First-principles data

At the GGA-PBEsol level, a (110) slab of ZrRuFeSn in No. 216 (4.4 Å thick) shows a vacuum work function of 3.92 eV. At the TM level, a (10-10) slab of Y2Pd6Sb3 in No. 189 (6.6 Å thick) shows a vacuum work function of 4.13 eV. At the BEEF-vdW level, a (100) slab of U2Ni2Sn in No. 127 (10.0 Å thick) (remark: doubtful) shows a vacuum work function of 3.67 eV. According to GGA-PBEsol, a (11-20) slab of CaLaRh4In2 in No. 187 (11.3 Å thick) has a vacuum work function of 3.63 eV.